Simulation summary

Compound & Symmetry & Method & Result & expt. \\
\hline
TiO2(B) & No. 12 & r2SCAN+U & K_0 198 GPa & TiO2 (rutile, P42/mnm): bulk modulus 216 GPa (298 K) \\
OsTeS(100) surface & No. 198 & r2SCAN & ionization energy 4.97 eV & - \\
NbVO5 & No. 62 & r2SCAN & K_0 115 GPa & - \\
BaPbScTaO6 & No. 160 & DD-r2SCANH with spin-orbit coupling & DD-r²SCANH direct–fundamental gap difference E_g,dir − E_g 0.25 eV & - \\